Sb⁺ production in the gas phase through e⁻ + SbI → Sb⁺ + I + 2e⁻ | PBE0-D3(BJ)//ωB97X-D3(BJ) (remark: not checked against measurements; an atom's spin-orbit lowering may be too small) | thermochemical threshold E_th(0 K) 10.92 eV
gas-phase electron-impact dissociative ionization SnH(NH2) + e⁻ → H⁺ + Sn(NH2) + 2e⁻ | ωB97M-V//ωB97X-D3(BJ) (remark: not checked against measurements) | thermochemical threshold E_th(0 K) 16.15 eV
the gas-phase ion-pair formation e⁻ + Hf(NH2)3(NMe2) → Hf(NH2)2(NMe2)⁺ + NH2⁻ + e⁻ | r2SCAN-D4//ωB97X-D3(BJ) (remark: not checked against measurements) | thermochemical threshold E_th(0 K) 9.44 eV
gas-phase electron–HfI3 collision process yielding the HfI2⁺ fragment ion, a neutral I atom and 2 free electrons | CCSD(T)//ωB97X-D3(BJ) (remark: not checked against measurements; includes a large, rough spin-orbit shift) | thermochemical threshold E_th(0 K) 10.90 eV
the gas-phase dissociative ionization e⁻ + PHMe → PH + CH3⁺ + 2 e⁻ | r2SCAN-D4//ωB97X-D3(BJ) (remark: not checked against measurements) | thermochemical threshold E_th(0 K) 12.87 eV
gas-phase dissociative ionization e⁻ + IrCp(C4H6) → IrCp⁺ + 1,3-C4H6 + 2 e⁻, ligand: butadiene | ωB97M-V//ωB97X-D3(BJ) (remark: not checked against measurements) | thermochemical threshold E_th(0 K) 11.04 eV
EI fragmentation SiH2(NH2) + e⁻ → [NH2]⁺ + SiH2 + 2e⁻ (gas phase) | PBE0-D3(BJ)//ωB97X-D3(BJ) (remark: not checked against measurements) | thermochemical threshold E_th(0 K) 14.67 eV
the gas-phase dissociative electron attachment e⁻ + SiCl3Br → SiCl3⁻ + Br | r2SCAN-D4//ωB97X-D3(BJ) (remark: not checked against measurements) | thermochemical threshold E_th(0 K) 1.12 eV
electron-induced heterolytic cleavage WFCl3 → WCl3⁺ + F⁻ in the gas phase | PBE0-D3(BJ)//ωB97X-D3(BJ) (remark: not checked against measurements; a ground state's spin is unsure) | thermochemical threshold E_th(0 K) 9.99 eV
the gas-phase dissociative ionization e⁻ + TiCp → Ti⁺ + Cp + 2 e⁻ | ωB97M-V//ωB97X-D3(BJ) (remark: not checked against measurements; unsure, as CCSD(T) disagrees; a ground state's spin is unsure) | thermochemical threshold E_th(0 K) 9.98 eV
gas-phase ion-pair formation e⁻ + Si2Me6 → SiMe2(SiMe3)⁺ + CH3⁻ + e⁻ | PBE0-D3(BJ)//ωB97X-D3(BJ) (remark: not checked against measurements) | thermochemical threshold E_th(0 K) 9.77 eV
gas-phase ion-pair formation e⁻ + n-C4F9 → 1-C4F8⁺ + F⁻ + e⁻, parent molecule: nonafluorobutyl radical | r2SCAN-D4//ωB97X-D3(BJ) (remark: not checked against measurements) | thermochemical threshold E_th(0 K) 9.36 eV
gas-phase dissociative electron attachment e⁻ + AlMe2I → AlMe2⁻ + I | PBE0-D3(BJ)//ωB97X-D3(BJ) (remark: not checked against measurements) | thermochemical threshold E_th(0 K) 2.94 eV
loss of I⁻ from ReI3 on gas-phase electron attachment to leave neutral ReI2 | PBE0-D3(BJ)//ωB97X-D3(BJ) (remark: not checked against measurements) | thermochemical threshold E_th(0 K) -0.75 eV
the gas-phase dissociative ionization e⁻ + POBr3 → POBr2⁺ + Br + 2 e⁻ | ωB97M-V//ωB97X-D3(BJ) (remark: not checked against measurements) | thermochemical threshold E_th(0 K) 11.36 eV
gas-phase dissociative ionization e⁻ + Zn(NEtMe)2 → Zn(NEtMe) + NEtMe⁺ (rearranged) + 2 e⁻ | r2SCAN-D4//ωB97X-D3(BJ) (remark: not checked against measurements) | thermochemical threshold E_th(0 K) 8.20 eV